First-principles data

* amorphous Ga-Zn mixed oxide with a molar Ga-to-Zn ratio of 1:5, Zn atom (bonded to 4 O at 1.96 to 2.02 Å), pristine, quenched model 1: LAK on r²SCAN geometries (remark: such values missed their lab check; a learned potential made the glass) quadrupole coupling C_Q of ⁶⁷Zn 17.0 MHz